{"formula": "gaseous Ni(CO)3(PMe3)⁻", "case": "doublet, in loosely held pieces, anion of: tricarbonyl(trimethylphosphine)nickel", "xc": "ωB97X-D3(BJ)", "remark": "the ion is at best metastable", "Ni partial atomic charge (Hirshfeld) [e]": -0.19, "Hirshfeld spin population ρ_spin(Ni)": 0.09}